Computed values

CdLi₂Rb₂Se₄Zn (space group C222, orthorhombic), on the lattice of Rb2Li2MgZnSe4 by r2SCAN+D3(BJ)-ATM -> calculated Eg^dir 2.349 eV
RbF2 (space group I4/mmm) by r2SCAN+D3(BJ)-ATM -> cell volume per atom 18.5 A^3/atom
SrV2PdO8 (space group P-3) by r²SCAN -> ΔEf -2.18 eV per atom
CsGeH3 (space group R3m) by PBEsol -> ΔEf -0.18 eV per atom
La₈S₉Se₃ (space group Pm, monoclinic) by HSE06 -> max. Γ phonon freq. (computed cell) 299.3 cm^-1, excess enthalpy over a mechanical mixture of Pnma La₂S₃ and Pnma La₂Se₃ 4.113 meV/atom
FePd (space group I4₁/amd, tetragonal) by r²SCAN (remark: doubtful) -> softest optical mode frequency at q = 0 (negative if unstable) -236.9 cm^-1
Lu₂SSe₂ (space group Immm, orthorhombic) by PBEsol -> bulk modulus B 50 GPa
Mg₃Ni₂Rh (space group P4/mmm, tetragonal) by r²SCAN (remark: without LO-TO splitting) -> highest phonon wavenumber at q = 0 (without LO–TO splitting) 331 cm^-1